Simulation summary

HSE predicts that the V_Ga-H complex near the interface of Al₂O₃ on GaN(0001) (3.4 Å deep in GaN, interface 1, Ga-face (0001) GaN/Al₂O₃) (remark: one site in one model; the defect moves or rebonds away from this site) has a net spin moment (charge state +3) of 1 μB, a length of the H atom's shortest bond, to N (charge state +3) of 1.034 Å, an intrinsic atomic orbital (IAO) charge of the H atom (charge state +3) of 0.29 e and a largest Hirshfeld spin of one atom, on N (charge state +3) of 0.54 μB. HSE predicts that a Ga vacancy near the Al₂O₃/In₀.₅Ga₀.₅As(110) interface (5.0 Å deep in In₀.₅Ga₀.₅As, measured from interface 1 (upper (110) face of In₀.₅Ga₀.₅As against Al₂O₃), 4 As neighbours) (remark: one site in one model; the defect moves or rebonds away from this site) has a net spin moment (charge state +1) of 0.00 μB and a shortest distance across the vacancy, As-As (charge state +1) of 2.47 Å. HSE predicts that Hf-site Al near the a-HfO₂/a-SiO₂ interface (distance to interface 2 = 0.2 Å, in a-HfO₂, O coordination number 7) (remark: one site in one model) has a net spin moment (charge state 0) of 1 μB, a length of the Al atom's shortest bond, to O (charge state 0) of 1.732 Å, an intrinsic atomic orbital (IAO) charge of the Al atom (charge state 0) of 1.31 e and a largest Hirshfeld spin of one atom, on O (charge state 0) of 0.46 μB. HSE gives oxygen vacancy with incorporated sulfur near the interface between amorphous HfO₂ and the amorphous In₂O₃ beneath it (0.0 Å deep in a-HfO₂, measured from interface 1) (remark: one site in one model) a net spin moment (charge state +1) of 1 μB, a length of the S atom's shortest bond, to In (charge state +1) of 2.510 Å, an intrinsic atomic orbital (IAO) charge of the S atom (charge state +1) of -0.21 e and a largest Hirshfeld spin of one atom, on S (charge state +1) of 0.40 μB. HSE predicts that a Ge dangling bond (backed by two Si and one Ge) with B in place of the Ge near the interface of SiO2 on relaxed Si0.5Ge0.5(001) (0.9 angstroms inside the Si₀.₅Ge₀.₅ from interface 1) (remark: one site in one model) has a net spin moment (charge state 0) of 0.00 μB, a length of the B atom's shortest bond, to Si (charge state 0) of 2.052 Å and an intrinsic atomic orbital (IAO) charge of the B atom (charge state 0) of -0.43 e. HSE gives an interfacial N dangling bond backed by two Ga and one Al, with H added, in Si₃N₄ on the polar faces of Al₀.₂₅Ga₀.₇₅N (1.1 Å deep in Al₀.₂₅Ga₀.₇₅N, interface 2, N-face (0001̄) Al₀.₂₅Ga₀.₇₅N/Si₃N₄) (remark: one site in one model) a net spin moment (charge state 0) of 0.00 μB. HSE gives an O atom replacing the N of an N dangling bond backed by two Si, near the Si₃N₄ interface on polar GaN faces (N-face (0001̄) GaN/a-Si₃N₄ interface 2, 2.5 Å into the Si₃N₄) (remark: one site in one model) a net spin moment (charge state +1) of 1 μB, a length of the O atom's shortest bond, to Si (charge state +1) of 1.607 Å, an intrinsic atomic orbital (IAO) charge of the O atom (charge state +1) of -0.78 e and a largest Hirshfeld spin of one atom, on O (charge state +1) of 0.43 μB. HSE gives an O vacancy with added NH near the interface of orthorhombic Hf0.5Zr0.5O2(100) on amorphous SiO2 (0.3 Å into the orthorhombic Hf0.5Zr0.5O2 from interface 1) (remark: one site in one model; its depth differs with its charge) a net spin moment (charge state +2) of 0.00 μB. HSE predicts that Si on C's site near the interface of nitrided SiO2 on the polar faces of 4H-SiC (5.8 Å into the 4H-SiC from interface 2, the C face, (000-1), of 4H-SiC against nitrided SiO2, at a site bonded to 4 Si) (remark: one site in one model) has a net spin moment (charge state 0) of 0.00 μB, a length of the Si atom's shortest bond, to Si (charge state 0) of 2.144 Å and an intrinsic atomic orbital (IAO) charge of the Si atom (charge state 0) of -0.25 e. r2SCAN+rVV10 predicts that a single H₂ molecule on a pristine free-standing 1H-MoTe₂ monolayer (physically adsorbed) has a net spin moment of 0.00 μB. HSE gives an H interstitial near where SiO₂ meets the (11̄00) face of GaN (depth of 3.3 Å in amorphous SiO₂ from interface 1, 1 O neighbor(s) in charge state +1, 1 Si neighbor(s) in charge state -1) (remark: one site in one model; its depth differs with its charge) a net spin moment (charge state +1) of 0.00 μB, a length of the H atom's shortest bond, to O (charge state +1) of 0.990 Å and an intrinsic atomic orbital (IAO) charge of the H atom (charge state +1) of 0.42 e. HSE gives a Si vacancy near the interface of SiO2 on Si0.75Ge0.25(001) strained to Si (7.8 Å into the Si0.75Ge0.25 from interface 1, at a site bonded to 1 Ge + 3 Si) (remark: one site in one model) a net spin moment (charge state -2) of 0.00 μB and a shortest distance across the vacancy, Si-Ge (charge state -2) of 2.59 Å.